Simulation summary

At the HSE06+D3(BJ) level, AlN shows a theoretical direct gap Eg,dir of 5.562 eV. Experimentally, it has a band gap of 6.2 eV (adamantine, 300 K).